Simulation summary

## Nb<sub>5</sub>Ga<sub>6</sub> in Cmmm
PET-MAD-S 1.6 (machine-learned potential) results
Voigt–Reuss–Hill shear modulus: 70.89 GPa
isotropic Young's modulus in the Voigt–Reuss–Hill (VRH) scheme: 183.2 GPa
Poisson's ratio ν<sub>H</sub> in the Hill approximation: 0.292
longitudinal wave speed c<sub>L</sub> in a polycrystal: 5.463 km s⁻¹
transverse wave speed c<sub>T</sub> in a polycrystalline solid: 2.962 km s⁻¹
elastic-constant Debye temperature T<sub>D</sub>: 386.6 K

## PdCoSn in P4/nmm
GGA-PBEsol results
net magnetic moment μ: 0.29 Bohr magnetons per atom